Crystal; Space group; Method; Remark; ΔH_mix relative to CoAl2 (Fm-3m) and CoGa2 (Fm-3m) [meV per atom]
Co2Al3Ga; Pn-3m; DFT-HSE06; doubtful: it includes the strain energy of another functional's geometry; -4.517